DFT results

According to r2SCAN+rVV10, a free-standing (0001) film of 6 cation layers cut from hexagonal (P-3m1) La2O3 (indexed on a 3.9 × 3.9 × 6.1 Å cell, 2×2 cell, bare, doped with 1 Hf for La and 1 N for O per 53 Å² cell, dopants in the outermost cation layer) (remark: not checked against measurements; includes a lasting rearrangement of the host) has a shortest interatomic distance between Hf and N of 1.98 Å and a mean Δ(bond vector) far from dopants of 0.03 Å.